Simulation summary

The (010) surface of PbCd3S4 (Cm) (6.3 Å film) was studied in LDA, where its electron affinity equals 3.65 eV. the (11-20) Ga4BP5 surface (R3m) (3.7-Å-thick slab) was studied in r2SCAN, where its calculated smallest direct gap equals 2.098 eV. Zn substituting for Pt in A15 Mo3Pt (Pm-3n) (1 in 8) was studied in HSE12s, where its density of states within about 0.4 eV of the Fermi level equals 0.774 states/eV per atom. A Zr atom occupying a Hf lattice site in HfTi3CN3 (Pm-3m) (1-in-4 replacement) was studied in PBEsol, where its density of states within about 0.4 eV of the Fermi level equals 0.369 states/eV per atom. Within TM, the (110) Ir3HfSc2 surface (P4/mmm) (8.8-Å-thick slab) (remark: doubtful) is found to have a density of states within about 0.2 eV of the Fermi level of 0.720 states/eV per atom. Within PBEsol, MgTi2C (P63/mmc) is found to have a density of states within about 0.4 eV of the Fermi level of 0.760 states/eV per atom. Within PBEsol, a neutral In vacancy (12-fold site) in LaRuIn5 (P4/mmm) (28-atom cell) is found to have a density of states within about 0.4 eV of the Fermi level of 0.580 states/eV per atom. A (0001) thin film of Al (approx. thickness 14 Å, Ag instead of the outermost Al) was studied in HSE06, where its calculated band gap equals 0.00 eV. Within LDA, Si substituting for Sb in Na4Ag2PSb (Amm2) (1 in 4) (remark: doubtful: it includes the strain energy of another functional's geometry) is found to have a substitution energy of 1.93 eV. Ga6Hg3AgBa2 (P-6m2) was studied in HSE12s (remark: doubtful), where its energy of mixing from BaAg2Ga3 and BaHg2Ga3 in the P6/mmm structure equals -5.531 meV/atom. Ba8CuGa2 (C2/m) was studied in PET-OMat-S (machine-learned potential), where its shear modulus (Hill average) equals 6.98 GPa, its Young's modulus (Hill average) equals 17.78 GPa and its Poisson's ratio (Hill average) equals 0.273. Within r2SCAN+D3(BJ)-ATM, the (11-20) RuVBaO6 surface (P312) (7.7-Å-thick slab) (remark: not the ground state) is found to have a net moment of 0.11 μB per atom. Within PBEsol, the (10-11) Au2Ca4Ge surface (R-3m) (12.9-Å-thick slab) is found to have a surface energy of 0.77 J/m². Within PBEsol, the (110) ZnRu2W surface (P4/mmm) (8.6-Å-thick slab) is found to have a work function of 5.00 eV. Within r2SCAN, the (001) surface of CuBiO3 (P21/c) (16.7 Å film) is found to have an electron affinity of 4.88 eV. Within HSE06, a S atom occupying an O lattice site (site 1 of 3) in RuLaBa2O6 (P-1) (1-in-24 replacement) (remark: not the ground state) is found to have a calculated widest gap near the Fermi level of 2.004 eV, a calculated gap between filled and empty levels of 2.004 eV, a net spin moment of the cell of 12 μB and a largest spin moment on one atom of 1.863 μB. Within PBEsol, the (100) ordered GaP0.8As0.2 surface (I-4m2) (7.8-Å-thick slab) is found to have an electron affinity of 4.21 eV. A Cd atom occupying an Al lattice site (site 5 of 5) in Al5NiTi (R3m) (1-in-20 replacement) was studied in r2SCAN, where its density of states within about 0.4 eV of the Fermi level equals 0.503 states/eV per atom. Within MACE-MPA-0 (machine-learned potential), Ru6V5Si (Cmmm) is found to have an energy of formation of -0.37 eV per atom. Mg2Zn2S3Te (Cm) was studied in PBEsol (remark: without LO-TO splitting), where its top optical phonon equals 367 cm⁻¹. Within HSE06, the (10-10) surface of MgIn2P2 (P63/mmc) (13.6 Å film) is found to have a density of states within about 0.2 eV of the Fermi level of 0.336 states/eV per atom. the (11-20) NiCo3Ru2 surface (P3m1) (7.8-Å-thick slab) was studied in PBEsol, where its mean distance to the nearest neighbour equals 2.401 Å, its distance between the film's outermost nuclei equals 6.535 Å and its shortest distance between two atoms equals 2.330 Å. Within HSE06, neutral interstitial O in CuRh3 (C2/m) (32-atom simulation cell) is found to have a density of states within about 0.4 eV of the Fermi level of 0.743 states/eV per atom. Within DSH, a Se atom occupying a Cl lattice site (next to 2 Mn) in MnFr2Cl4 (I4/mmm) (1-in-16 replacement) is found to have a calculated widest gap near the Fermi level of 3.310 eV, a calculated gap between filled and empty levels of 2.928 eV, a net spin moment of the cell of 1 μB and a largest spin moment on one atom of 4.664 μB.